Computed values

Within r2SCAN+rVV10, the band of the C-H stretch of CH bonded to two C and Ru (4 modes per cell) at the reacting site after the step Si-H* + Ru(EtCp)(dmpd) → Si-Ru(EtCp)* + Hdmpd (dmpd = 2,4-dimethylpentadienyl) on H-saturated Si(100)-2×1 (two H per dimer, one on each Si) (computational cell 1.2 nm² in area) (remark: the product may have lower forms) is found to have an intensity-weighted centroid of the harmonic frequencies of 3214 cm⁻¹, a fundamental frequency in the Morse oscillator model of 3088 cm⁻¹ and a harmonic vibrational frequency upon H-to-D isotopic substitution of 2380 cm⁻¹.
Within r2SCAN+rVV10, the band of the symmetric Mo-Cl stretch of Cl bonded to Mo (mixed with the motion of the slab's own bonds; skeletal bend at Mo bonded to three Cl and two O; one mode per cell) at the reacting site after the step O-MoCl4* + H2O → O-MoCl3(OH)* + HCl (earlier: MoCl5 binds at O-H and loses Cl as HCl) on hydroxylated α-Al2O3(0001) surface with 15.3 bridging OH groups per nm² (computational cell 1.4 nm² in area) (remark: the product may have lower forms) is found to have an average length of the bonds undergoing the stretching vibration of 2.342 Å and a Cartesian force constant of the bonded pair projected onto the bond axis of 9.6 eV/Å².
Within rev-vdW-DF2, the band of the N-H stretch of NH bonded to two Si (one mode per cell) at the reacting site before the step N-H* + Hf(NMe2)4 → N-Hf(NMe2)3* + HNMe2 on a-Si3N4 with NH2 and NH surface densities of 4.3 and 4.3 nm⁻² (computational cell 1.2 nm² in area) (remark: not checked against measurements; one small patch, and a learned potential made the glass) is found to have an IR band intensity per simulation cell (electric field along the surface normal) of 3.7 km/mol.
interstitial O near the interface of HfO2 on Si(001) (0.9 Å into the Si from interface 2, the lower (001) face of Si against HfO2, bonded to 2 Si at charge 0, bonded to 2 Si at charge -2, Fermi level at the VBM of Si, against O2 molecules) was studied in HISS (remark: one site in one model; not checked against measurements), where its formation energy of the 0 charge state equals -3.84 eV.
The oxygen-tin pair (O_i–Sn_Hf) in monoclinic hafnium(IV) oxide (P21/c) (spin-1/2 center with charge +1 and roughly C1 symmetry) was studied in r2SCAN on HSE06 geometries, where its integrated spin density summed over all Hf sites equals -0.02 electrons, its integrated spin density summed over all O sites equals 1.02 electrons and its integrated spin density summed over all Sn sites equals 0.00 electrons.
Aluminum-site cobalt (Co_Al) in rhombohedral lanthanum aluminium oxide (N↑ − N↓ equivalent to 3 μB at q = -1 and 2 μB at q = -2) was studied in HISS (remark: this method missed its lab check), where its double acceptor level (2-/1-) above E_v equals 5.90 eV and its double acceptor level (2-/1-) below E_c equals 0.26 eV.
The band of the O-H stretch of OH bonded to Hf and Si (one mode per cell) at the reacting site before the step O-Hf(OMe)3* → O-HfH(OMe)2* + H2C=O (earlier: Hf(OMe)4 monomer binds at O-H and loses OMe as MeOH) on SiO2(101) (α-cristobalite, 4.9 single silanols/nm²) (computational cell 1.6 nm² in area) was studied in DFT (PBEsol) (remark: not checked against measurements), where its IR band intensity per simulation cell (electric field along the surface normal) equals 43 km/mol.
Within r2SCAN+rVV10, N2 adsorbed on a bare In0.5Ga0.5As(110) slab (not dissociated, surface concentration 0.69E14 cm-2) (remark: the alloy is an ordered stand-in) is found to have a deformation energy of the surface of 0.00 eV, a ΔE_def of the adsorbate of 0.00 eV, a ΔE_int of the deformed adsorbate and slab of -0.19 eV, a nonlocal dispersion component of E_ads of -0.09 eV, a ZPE change on adsorption of 0.02 eV and a highest normal-mode wavenumber of the adsorbate in the harmonic approximation of 2422 cm⁻¹.
the V_GaH_2 complex near the Al2O3/GaN(0001) interface (0.8 Å deep in GaN, interface 1, Ga-face (0001) GaN/Al2O3) was studied in HISS (remark: one site in one model; the defect moves or rebonds away from this site; includes a wider rearrangement of the stack; not checked against measurements), where its binding energy of 2 H relative to free atoms (positive = bound), in charge state +4 before and after equals 7.76 eV, its binding energy of 2 H relative to free atoms (positive = bound), in charge state +3 before and after equals 7.53 eV, its binding energy of 2 H relative to free atoms (positive = bound), in charge state +2 before and after equals 7.88 eV and its E_bind (positive = bound) referenced to 2 H atoms in vacuum, E_F = E_V of GaN equals 8.57 eV.
Within DD-PBE0 on HSE06 geometries, the lanthanum-gallium pair (La_Hf–Ga_Hf) in ordered Hf0.5Zr0.5O2 (Pc) (polar orthorhombic phase, Hf and Zr in alternate (001) planes, charge -1, spin 1/2, about C1 symmetry, nucleus: Zr with 7 O at 2.05 to 2.24 Å, 2.24 Å from the atom with the most spin) (remark: this charge is never the stable one; the isotropic part is numerically unsure by about 3 MHz; the isotropic part lacks core polarization) is found to have a ⁹¹Zr isotropic hyperfine coupling constant of 12.9 MHz.
Within binary-encounter-Bethe (BEB) theory on G0W0 levels//ωB97X-D3(BJ), gaseous Ta(NtBu)(OH) (name: (tert-butylimido)(hydroxo)tantalum) (remark: not checked against measurements; spin-contaminated) is found to have a maximum total EI cross section of 22.2 Å² and an electron ionization (EI) cross-section peak energy of 70 eV.
Magnesium-site bismuth (Bi_Mg) in cubic ordered Mg0.125Zn0.875Se (F-43m) (atomically ordered alloy) was studied in HSE06 hybrid DFT, where its minimum Bi–Se interatomic distance in charge state +1 equals 2.75 Å, its Bi off-site displacement, q = +1 equals 0.06 Å, its minimum Bi–Se interatomic distance in charge state 0 equals 2.77 Å and its Bi off-site displacement, q = 0 equals 0.79 Å.
the reaction Ni(tmeda)Cl2(g) → Ni(s) + 5/2 C(s) + N2(g) + 7/2 CH4(g) + 2 HCl(g) (tmeda: tetramethylethylenediamine) was studied in r2SCAN+rVV10//rev-vdW-DF2 (remark: this method missed its lab check, putting depositions too far uphill), where its ΔE_el for the reaction equals -0.18 eV, its free energy of reaction, ΔG_r, at 200 °C and a partial pressure of 1 bar for each gas equals -4.68 eV, its free energy of reaction, ΔG_r, at 300 °C and a partial pressure of 1 bar for each gas equals -5.48 eV and its free energy of reaction, ΔG_r, at 400 °C and a partial pressure of 1 bar for each gas equals -6.28 eV.
Within PBEsol on r2SCAN geometries, Ti impurity in hexagonal hafnium diboride (P6/mmm) (element-rich limits at μ_i = μ_i(pure element) or where a vacancy formation energy reaches zero, other compounds neglected) (remark: not checked against measurements; may not be converged with the cell's size; this route is in doubt) is found to have an activation energy for interstitial diffusion at equilibrium under Hf-rich conditions, referenced to the most stable site of 12.87 eV and an activation energy for interstitial diffusion at equilibrium under B-rich conditions, referenced to the most stable site of 16.11 eV.
MoH2Cp2 adsorbed on Si-terminated tetragonal MoSi2(112) precovered with 19.4 Mo per nm² (slab area 1.65 × 10⁻¹⁴ cm² per cell) was studied in rev-vdW-DF2 (remark: an adsorbate's ring lies on the surface, and has nearly left its metal; an adsorbed state may be short-lived), where its q_Bader(ads) equals -1.20 e, its work-function difference between the surface with and without the adsorbate equals -0.75 eV and its upper end of the adsorbate's harmonic vibrational spectrum equals 3150 cm⁻¹.
Silicon-site copper (Cu_Si) in zinc-blende Si0.5Ge0.5 (ordered alloy, charge state -1) was studied in r2SCAN meta-GGA (remark: such values missed their lab check; the ground state's spin is unsure; one k-point can split like atoms by about 0.3 eV; the frozen core may make Si's shifts 10 to 20% too large), where its mean initial-state Si 2p binding energy shift of 2 atoms at 3.8 Å from the defect centre, relative to the pristine crystal equals -0.24 eV, its Si 2p E_B(defective) − E_B(pristine), initial state only, single atom, 3rd highest value of 3 kinds of site at 3.9 Å from the defect centre equals -0.44 eV, its ΔE_B(Si 2p) relative to the perfect crystal (initial state, mean of 4 atoms 3.9 Å from the defect centre, 2nd highest value among 3 kinds of site there) equals -0.37 eV, its initial-state ΔE_B(Si 2p) w.r.t. perfect crystal (mean of 2 atoms at r = 3.9 Å from defect center, highest-valued of 3 site types at this r) equals -0.22 eV and its mean initial-state Si 2p binding energy shift of 2 atoms at 4.0 Å from the defect centre, relative to the pristine crystal equals -0.43 eV.
Within HSE06 ΔSCF on r2SCAN geometries, the lithium-lithium pair (Li_Zn–Li_Zn) in cubic zinc monoselenide (charge 0, atom: Li with 4 Se at 2.37 to 2.52 Å, part of the defect) (remark: such values missed their lab check, which had only other elements) is found to have a Li 1s BE shift referenced to the lithium-on-zinc defect with charge -1 of 0.77 eV.
An O atom (bonded to 1 In, 1 Ga and 1 Zn; 2.96 Å from the defect) at an O vacancy (charge +2; the missing O was bonded to 1 In, 1 Ga and 1 Zn; nearest metals Ga at 2.2 Å, In at 2.5 Å, Zn at 2.6 Å, In at 3.1 Å and Ga at 3.5 Å) in a-InGaZnO (In:Ga:Zn = 3:2:1) was studied in r2SCAN meta-GGA (remark: such values missed their lab check; a learned potential made the glass), where its ¹⁷O QCC (C_Q) equals 4.52 MHz and its electric field gradient asymmetry parameter equals 0.89.
O vacancy in a-In2O3 (180-atom supercell, sample 2) was studied in r2SCAN meta-GGA (remark: a learned potential made the glass; not checked against measurements; corrected for the glass's own relaxation), where its minimax barrier for long-range diffusion starting at the lowest-energy site, charge state +2 equals 1.35 eV.
4H-SiC(0001):H (one H per top Si atom) following adsorption of 4.1 HCl per square nanometre (periodic surface cell, 0.98 nm² in area) was studied in r2SCAN+rVV10 (remark: a rebuilt layer, which a real surface needn't reach; on the hexagonally stacked one of this polytype's two terraces), where its mean Bader charge before modification of surface C bonded to 1 H of the added atoms equals -2.89 e, its q_C from Bader analysis, averaged over surface C with 1 bonded added H, after modification equals -2.20 e, its pre-modification average C–Si back-bond distance (bonds that remain unbroken) at surface C sites that bind 1 added H equals 1.883 Å and its mean C–Si back-bond length after modification, intact back bonds of surface C bonded to 1 added H equals 1.872 Å.
Tungsten at an interstitial site (W_i) in cubic ordered In0.25Al0.75P (P-43m) (ordered alloy, at the chemical-potential limit that minimizes the defect formation energy, μ_W = -0.09 eV referenced to the element) was studied in r2SCAN with HSE06 band edges (remark: a lower state may be missing; the defect may not keep this charge in a larger cell; an unsure finite-size correction; not checked against measurements), where its E_f(q = +4, E_F = E_VBM) equals 2.94 eV.
Mo on Pt's site at the coherent twin boundary on (111) in Pt (Fm-3m) was studied in r2SCAN meta-GGA (remark: not checked against measurements; the reference site may not be converged), where its E_seg at the site nearest the fault plane, negative for binding equals -0.065 eV.
the aqueous cleavage of the Si-Ge bond of Si(OH)2-Ge on an edge of a ten-atom cage cut from silicon and capped with H, as on a (100) face, with Si elsewhere (a cluster model of SiGe) by OH⁻ (explicit solvation by 3 further H2O, 1 mol dm⁻³ etchant, by an associative mechanism) was studied in r2SCAN-D4/SMD//B3LYP-D4 (remark: this method missed its lab check; ωB97M-V's barriers for Ge and SiGe are far above those from measured etch rates), where its activation free energy at 25 °C (largest rise from the reactants or any earlier minimum) equals 60.8 kJ mol⁻¹ and its log10(k_Eyring/s⁻¹) per bond at 25 °C with 1 mol/L etchant equals 2.1.
Within LAK on r2SCAN geometries, an In atom (bonded to 5 O; to 6 O without the defect; 2.35 Å from the defect) at an O vacancy (charge +2; the missing O was bonded to 3 In and 1 Zn; nearest metals In at 2.3 Å, In at 2.4 Å, In at 2.7 Å, Zn at 2.8 Å and Zn at 3.2 Å) in amorphous In-Zn oxide (In:Zn = 1:5) (remark: such values missed their lab check, which had only other elements; a learned potential made the glass) is found to have an indium-115 quadrupolar coupling C_Q of -234 MHz.